vdW-DF3-opt2 run on monoclinic LaSc₂Rh₉ (space group C2/m) finished: density of states within about 0.4 eV of the Fermi energy = 1.018 states/eV per atom
DFT (r2SCAN) run on MoSi2O6 (space group C2/c), (001) surface, 7.3 Å film finished: E_surf = 2.11 J/m2
DFT (r2SCAN) run on hexagonal LaAg₃In₂ (space group P6₃/mmc), neutral La antisite on the In site, 36-atom cell finished: density of states within about 0.4 eV of the Fermi energy = 0.405 states/eV per atom
DFT (r2SCAN) run on tetragonal CaZrV₂O₈ (space group I4̄m2), substitutional Hf on the vanadium site (site 1 of 2), 1 in 6 finished: total magnetic moment per cell = 1 Bohr magnetons, largest single-site spin moment (m_max) = 0.113 Bohr magnetons